DFT results

vdW-DF-cx run on tetragonal La2BiO2 (space group I4/mmm, No. 139), point defect Li(Bi), 1 of 5 replaced finished: density of states within about 0.4 eV of the Fermi level = 0.177 states/eV per atom
r2SCAN-L run on SbP (space group P-1) finished: density of states within about 0.4 eV of the Fermi level = 0.203 states/eV per atom
r2SCAN+SOC run on orthorhombic Zr3MoSi2 (space group Pmc21, No. 26), neutral point defect V(Zr) (site 3 of 3), supercell of 24 atoms finished: density of states within about 0.4 eV of the Fermi level = 0.743 states/eV per atom
HSE03 run on cubic ZnAl5S8 (space group F-43m, No. 216), point defect P(S) (next to 3 Al and 1 Zn), 1 of 32 replaced finished: density of states within about 0.4 eV of the Fermi level = 0.139 states/eV per atom